Calculated properties

We ran r2SCAN meta-GGA on tetragonal tantala (I4/mmm) and found that its ΔE_f is -3.05 eV atom⁻¹. Experimentally, Ta2O5 (phase not stated) has a formation enthalpy of -2100 kJ/mol, or -3.1 eV/atom (298 K).
When orthorhombic Os-Ir compound OsIr2(310) surface (Cmcm) is calculated with r2SCAN meta-GGA, the work function Φ is 5.36 eV.
When tetragonal Cs3B11CH2 (I4mm) is calculated with r²SCAN+rVV10, the incompressibility is 60 GPa.
When the neutral Se vacancy (VSe) in tetragonal strontium lanthanum bismuth selenide Sr4LaBiSe4 (I4/m) is calculated with r2SCAN meta-GGA, the change in net magnetic moment per vacancy is 0.00 Bohr magnetons.
We ran r2SCAN meta-GGA on monoclinic GeSiB5 (C2) and found that its magnetization M is 0.00 μ_B/atom.
We ran r2SCAN meta-GGA on rhombohedral RbZr4O2N3 (R-3m) and found that its computed bandgap is 0.00 eV.
We ran HSE06 hybrid DFT on monoclinic nickel indium tantalum telluride Ni12In6TaTe12 (P21/m) and found that its computed bandgap is 0.00 eV.
When orthorhombic beryllium silicon nitride(100) surface is calculated with r2SCAN meta-GGA, the surface energy is 2.62 J m-2.
When orthorhombic scandium indium selenide ScInSe3 (Cmc21) is calculated with rev-vdW-DF2, the density is 5.15 g/cm^3 and the ΔE vs. competing phases is 59 meV per atom.
When monoclinic Cs2RbIn2AlSe6 (C2) is calculated with r²SCAN+rVV10, the computed bandgap is 2.20 eV.
We ran r2SCAN meta-GGA on La3Al8C8 (P-3m1) and found that its magnetization M is 0.00 μ_B/atom.
We ran r2SCAN meta-GGA on orthorhombic lead ruthenium oxide Pb3Ru3O10 (Imm2) and found that its magnetization M is 0.02 μ_B/atom.
When triclinic Mo9O23F8 (P1) is calculated with r²SCAN+U+rVV10, the shear modulus is 17 GPa and the Young's modulus is 43 GPa.
When pyrite-type MgSe2 (Pa-3) is calculated with the study of doping limits (r²SCAN, against HSE06's band edges), the n-type Fermi-level limit below E_C is 0.82 eV, the lowest Fermi level attainable by p-type doping, referenced to the VBM is -0.10 eV and the larger of the n-type and p-type doping limits is 0.82 eV.
We ran learned potential, on a structure that it relaxed and DFT didn't on rhombohedral Co-Al compound Co3Al4(0001) surface (R-3m) (slab: large) and found that its MLIP adsorption energy of C (MLIP-relaxed structure, no DFT relaxation) is 2.16 eV, its MLIP adsorption energy of O (MLIP-relaxed structure, no DFT relaxation) is -0.75 eV and its MLIP-predicted adsorption energy difference (C minus O) at the MLIP-optimized geometry without DFT reoptimization is 2.91 eV.
We ran HSE06+D3 on rhombohedral CdInSbTe (R3m) and found that its computed smallest direct band-gap energy E_g,dir is 1.00 eV, its computed SOC-corrected band gap is 0.74 eV, its density is 5.91 g/cm^3 and its ΔE vs. competing phases is 21 meV per atom.
We ran r2SCAN meta-GGA on orthorhombic tantalum vanadium beryllium silicide Ta3V2BeSi3 (Pnma) and found that its incompressibility is 210 GPa.
We ran HSE06 hybrid DFT on orthorhombic B3As2P (Imm2) and found that its computed smallest direct band-gap energy E_g,dir is 2.53 eV and its computed SOC-corrected band gap is 1.76 eV.
When cubic Mn-Fe compound MnFe (Pm-3m) is calculated with r2SCAN meta-GGA, the V/N is 12.7 Å³ per atom.
When orthorhombic manganese platinum boride Mn9Pt2B8 (Pbam) is calculated with r2SCAN meta-GGA (remark: the magnetic order is undecided), the magnetization M is 0.00 μ_B/atom.
We ran r2SCAN meta-GGA on tetragonal barium tin oxide Ba6Sn5O16 (I4/mmm) and found that its density is 7.00 g/cm^3, its ΔE vs. competing phases is 0 meV per atom and its E_coh is 5.24 eV atom⁻¹.
We ran DFT-LDA on orthorhombic strontium copper zinc silicide Sr3CuZn2Si3(302) surface (Cmcm) and found that its surface energy is 1.06 J m-2.
When the (191) surface of Zr2Ru5Ga2 (Cmcm) is calculated with r2SCAN meta-GGA, the non-dissociative N2 adsorption energy with the r2SCAN functional is -1.47 eV.
When monoclinic GeSi2O6 (C2/c) (ion: H, by: interstitial, directions: 3) is calculated with a search for hops corrected in HSE06 (with a learned potential, which alone relaxed some or all structures) (remark: here with no correction for the supercell's size), the HSE06 3D percolation barrier for interstitial H migration is 0.93 eV.
When tetragonal Ti8C2N5 (P41212) is calculated with r2SCAN meta-GGA, the density is 5.11 g/cm^3, the ΔE vs. competing phases is 8 meV per atom, the E_coh is 6.77 eV atom⁻¹ and the N(E_F) is 0.30 per eV per atom.
We ran r2SCAN meta-GGA on orthorhombic Mn-Co-Al compound MnCo6Al5 (Cmmm) and found that its average energy of a set of vacancies is 1.55 eV.
When interstitial H in Cu2GaAlTe4 (I-4) is calculated with the study of a defect in HSE06 (with r²SCAN's lattice and size correction), the HSE06 donor charge transition level below the conduction band minimum is 1.01 eV, the defect acceptor ionization energy E_A − E_V calculated with HSE06 is 0.67 eV, the deepest defect level from the nearest band edge (HSE06) is 0.67 eV and the HSE06 formation energy of H_i⁺ at the VBM (H2 gas reference) is 1.42 eV.
When orthorhombic samarium zirconium sulfide Sm2ZrS5(001) surface (Pnma) is calculated with the study of adsorption in HSE06+D4 (starting from r²SCAN's structures), the ΔE_ads(CO) at the HSE06-D4 level is -0.54 eV.
We ran r2SCAN meta-GGA on a neutral In vacancy in La3IrIn5 (P-62m) (In-rich) and found that its defect formation energy is 1.55 eV.
When tetragonal barium orthostannate (P4/mmm) is calculated with r2SCAN meta-GGA, the density is 6.61 g/cm^3, the ΔE vs. competing phases is 37 meV per atom and the E_coh is 5.25 eV atom⁻¹. In the lab, Ba2SnO4 (I4/mmm) shows a density of 6.4 g/cm³ (nanostructure, experimental, nanocrystalline powder, hydrostatic in toluene).
When hexagonal Sc3Hf2B4N3(10-18) surface (P63/mmc) is calculated with r2SCAN meta-GGA, the surface energy is 2.57 J m-2.
We ran r2SCAN meta-GGA on Bi2GeTeO8 (P-1) and found that its V/N is 12.3 Å³ per atom.